| compound | system | theory | shortest bond length Zr-O [Å] | longest bond length Zr-O [Å] | bond length Zr-C (to the adsorbate) [Å] |
|---|---|---|---|---|---|
| bare m-ZrO₂(-111) surface | surface Zr atom (bonded to 6 O, and to C of the adsorbate; 0.9 Å below the adsorbate-free surface's top heavy atom) beside intact adsorbed AlMe2Cl, coverage 0.75 per nm² | r2SCAN+rVV10 | 2.04 | 2.28 | 2.85 |